Within r²SCAN, Nb₄Sr₅O₁₅ (space group P3̄m1) is found to have a formation energy from the elements of -3.3 eV per atom.